DFT results

| formula | system | functional | remark | result |
|---|---|---|---|---|
| a Si vacancy with added 4 H near the interface of SiO2 on 4H-SiC(11-20) | 2.3 Å into the 4H-SiC from interface 1 | HISS | one site in one model; not checked against measurements | binding energy (positive if bound) relative to 4 free H atoms (Fermi level at the CBM of 4H-SiC) 13.81 eV |
| Si vacancy with added 4 H near the interface of HfO2/SiO2 on Si0.75Ge0.25(001) strained to Si | interface 1 (upper (001) face of Si<sub>0.75</sub>Ge<sub>0.25</sub> under SiO<sub>2</sub>), 3.1 Å into Si<sub>0.75</sub>Ge<sub>0.25</sub> | DFT (r2SCAN) | one site in one model; the defect moves or rebonds away from this site; not checked against measurements | energy released on binding 4 free H atoms, E<sub>F</sub> at mid-gap of Si<sub>0.75</sub>Ge<sub>0.25</sub> 12.20 eV; binding energy relative to 4 atomic H (positive if bound), E<sub>F</sub> = E<sub>VBM</sub> + E<sub>g</sub> of Si<sub>0.75</sub>Ge<sub>0.25</sub> 11.63 eV |
| 4H-decorated Si vacancy near the HfSiO<sub>4</sub>/Si(001) interface | at a depth of 3.1 Å in Si, measured from interface 1 between its upper (001) face and HfSiO<sub>4</sub> | DFT (r2SCAN) | one site in one model; includes a wider rearrangement of the stack; the defect moves or rebonds away from this site; not checked against measurements | passivation energy gain relative to 4 free H atoms (positive = bound), for charge 0 both with and without the added atoms 10.83 eV; binding energy relative to 4 free H atoms (positive if bound), Fermi level at the VBM of Si 10.83 eV; binding energy of 4 H atoms with respect to free atoms, positive for bound, Fermi level at the middle of the Si band gap 10.83 eV; binding energy relative to 4 free H atoms (positive if bound), Fermi level at the CBM of Si 10.83 eV |